Computed values

crystal; space group; system; theory; remark; result
C2MoTaV; No. 160; -; r²SCAN+SOC; -; volume 11.4 Å³/atom
La2Pd2Te; No. 127; -; PBEsol; -; theoretical band gap 0.00 eV
BrTl(11-20) surface; No. 194; film thickness 11.2 Å; r2SCAN; -; surface energy 0.16 J/m2
Rh2TaZn; No. 139; point defect Ga_Zn, site fraction 1/8; r²SCAN+SOC; -; density of states within about 0.4 eV of the Fermi level 0.322 states/eV per atom
Mn4P2U(001) surface; No. 136; film thickness 3.6 Å; PBEsol; doubtful; surface energy 2.69 J/m2
Al2Co3Mn; No. 123; point defect Hg_Al, site fraction 1/8; HSE06; -; "density of states within about 0.4 eV of the Fermi level 0.285 states/eV per atom; spin polarisation near the Fermi level -12.20 %; net spin moment of the cell 28.89 μB; largest spin moment on one atom 3.721 μB"
Mo2O8Zr; No. 164; point defect As_Mo, doped with 25% arsenic; r²SCAN+D3(BJ); -; "lattice constant a 5.844 Å; lattice constant c 5.695 Å; mean distance from the doped site to its 4 nearest neighbours 1.681 Å; change in volume per atom -3.417 %"
AlCu3In2Y3; No. 38; -; PBEsol; doubtful: the reference from which the result counts may be unsound; energy of mixing from YCuIn and YCuAl in the P-62m structure 0.514 meV/atom